DFT results

Crystal & Space group & System & Method & Remark & Result \\
\hline
Ge$_{5}$Si$_{11}$ (100) & Cm & outermost layer GeSi$_{3}$, subsurface GeSi$_{3}$, GeSi$_{3}$, GeSi$_{3}$ and GeSi$_{3}$ and, on the other side, outermost layer Ge$_{2}$Si$_{2}$, subsurface GeSi$_{3}$ and Ge$_{2}$Si$_{2}$ & DFT-r2SCAN & - & mean surface energy γ 1.34 J/m²; depth of empty surface states below the conduction band minimum 0.55 eV; azimuthally averaged mean surface stress (tensile > 0) 1.3 N/m \\
SrYAgSe$_{3}$ (011) & Cmcm & outermost layer Ag, subsurface Se & r2SCAN+rVV10 & - & calculated electronic band gap of the surface 1.36 eV \\
YSc$_{3}$O$_{6}$ & P2$_{1}$/m & Zr on the Y site & r2SCAN with HSE06 band edges & further charges may be stable & number of unpaired electrons (q = +1) 0.00; number of unpaired electrons (q = 0) 1 \\
Ag$_{2}$Al$_{2}$TeSe$_{3}$ & C2 & Si on the Al site & r2SCAN+rVV10 with HSE06 band edges & further charges may be stable & ZPL (h⁺ capture at q = -1) 1.74 eV; E$_{rel}$ (h⁺ capture at q = -1) 0.72 eV; photoluminescence peak energy for radiative recombination of a valence-band hole with the defect in charge state -1 1.02 eV; emission linewidth at 300 K for hole capture by the -1 charge state 0.46 eV \\
chalcopyrite CuGaTe$_{2}$ & - & Ga interstitial & DFT-HSE06 & - & donor level (+/0) above E$_{v}$ 1.35 eV; donor level (+/0) below E$_{c}$ 0.04 eV \\
Hf$_{0.024}$Ge$_{0.976}$O$_{2}$ & P4$_{2}$/mnm & disordered solid solution & DFT-r2SCAN & - & E$_{mix}$ 8.9 meV atom⁻¹; enthalpic interaction parameter 1.145 eV per shared site; D$_{calc}$ 6.32 g cm⁻³; excess volume relative to Vegard's law 0.1 % \\
Sr$_{2}$RhO$_{4}$ (001) & I4/mmm & outermost layer O, subsurface Sr & DFT-r2SCAN & - & mean in-plane tensile surface stress 1.6 N/m \\
α-Li$_{3}$AlH$_{6}$ (11$\bar{2}$0) & - & outermost layer a half-occupied layer of Li, subsurface 2 H & DFT-r2SCAN & - & calculated electronic band gap of the surface 3.81 eV \\